Simulation summary

bare Si(100), with buckled dimers (p(2×2)), etch step CH2F2(g) → CH2F (on 1 Si) + F (on 1 Si) (CH2F2 breaking its C-F bond), 1.18 nm² cell | HSE06-D3(BJ)//r2SCAN+rVV10 (remark: its electronic state is in doubt; its k-points omit Γ, so the gap may be too wide) | calculated gap between the highest occupied and lowest unoccupied levels of the thin slab with adsorbed products, including surface states: 0.56 eV
α-cristobalite SiO2(101) slab terminated with F at an areal density of 4.9 nm⁻², etch step (*O)SiF3 + HF(g) → *OH + SiF4(g) (HF breaking the last Si-O back bond; once the site has reacted with 2 HF), 1.63 nm² cell | HSE06-D3(BJ)//r2SCAN+rVV10 | calculated energy gap Eg of the thin slab with its surface states prior to the reaction: 8.10 eV | E_HOMO (slab, before reaction, vs. vacuum): -10.12 eV | E_LUMO − E_vac of the slab before reaction: -2.02 eV | calculated thin-slab bandgap (transition state, surface states included): 8.06 eV | calculated electronic gap of the thin product slab (surface states included, no gas-phase products present): 8.00 eV | slab HOMO energy vs. vacuum after reaction, with any gas-phase product removed: -10.08 eV